DFT results

At the r²SCAN level, MnRh2Cu (P4/mmm) shows a field gradient Vzz (Cu) of -0.94 ×10²¹ V/m², a field gradient's asymmetry (Cu) of 0.00, a quadrupole coupling size (Cu) of 5.02 MHz and a highest NQR line (Cu) of 2.51 MHz.